First-principles data

GGA-PBEsol gives a (11-20) film of BiSb (film thickness ~9 Å) an ionization potential of 4.3 eV.
GGA-PBE predicts that a (100) film of Mg3ZnO4 (film thickness ~8 Å) has an ionization potential of 4.8 eV.
GGA-PBEsol predicts that a sheet of WMoSe2Te2 (remark: doubtful) has an ionization potential of 5.5 eV.
LDA gives a (11-20)-oriented surface of Pb2SSe in R3m, rhombohedral (6.3 Å thick layer) an ionization potential of 4.7 eV.
HSE06 gives a (010)-oriented surface of Ge5STe4 in Cm, monoclinic (8.1 Å thick layer) an ionization potential of 4.9 eV.
LDA predicts that a sheet of BiSbSe3 in R3m, rhombohedral (1L) has an ionization potential of 5.9 eV.
GGA-PBE gives a (11-20)-oriented surface of wurtzite CdS in P63mc, hexagonal (4.2 Å thick layer) an ionization potential of 6.2 eV. In the lab, CdS (P63mc) shows an ionisation energy of 7.21 eV.
r²SCAN predicts that a (110)-oriented surface of C in Fd-3m, cubic (6.3 Å film with H-terminated surfaces) has an ionization potential of 3.3 eV.